Within optB86b-vdW, LiRh2Mg (#225) (remark: without LO-TO splitting) is found to have a highest zone-center phonon frequency of 415 cm⁻¹.